Computed values

We ran DFT-HSE06 on freestanding 1T-ZrS2 monolayer with one N adatom (remark: the same atoms are lower as another defect; not checked against measurements) and found that its binding energy of the free neutral atom to the sheet (positive if bound) is 1.70 eV.
When an adatom of Ni on free-standing monolayer SnSe (puckered) is calculated with DFT-HSE06 (remark: the same atoms are lower as another defect; not checked against measurements), the binding energy of the free neutral atom to the sheet (positive if bound) is 2.33 eV.
We ran rev-vdW-DF2 on an adatom of Ta on free-standing monolayer 2H-WS2 (remark: the same atoms are lower as another defect; not checked against measurements) and found that its binding energy of the free neutral atom to the sheet (positive if bound) is 2.75 eV.
We ran rev-vdW-DF2 on an adsorbed gold atom on freestanding single-layer WSe2 (2H phase) under a biaxial tensile strain of 2% (remark: its spin or shape changed in this method; not checked against measurements) and found that its binding energy of the free neutral atom to the sheet (positive if bound) is 0.88 eV.